Computed values

PBE+D3(BJ) gives a 2D form of monoclinic Pt3S2Se4 (space group C2/m, No. 12) (N = 2 layers) an average nearest-neighbor distance ⟨d_NN⟩ of 2.458 angstrom, a z_max − z_min of the atomic positions of 7.620 angstrom and an average interlayer distance d of 4.950 angstrom.
DFT-PBE predicts that a (0001)-oriented film of VSi2 (vanadium disilicide) (thickness ≈ 8 Å, Ta substituted for the outermost V) (remark: doubtful) has a calculated energy band gap of 0.00 eV.
DFT-PBEsol gives the (001) surface of TiSe (space group Pnma) (9.3 Å film) a near-Fermi-level density of states (DOS, window half-width ≈ 0.2 eV) of 1.396 states/eV per atom.
DFT-PBEsol gives tetragonal CoNiCu(100) (space group I4mm, No. 107) (film 3.7 angstroms in thickness) an average nearest-neighbor distance ⟨d_NN⟩ of 2.327 angstrom, a vertical distance between the film's topmost and bottommost nuclei of 2.494 angstrom and a minimum atomic pair distance r_min of 2.120 angstrom.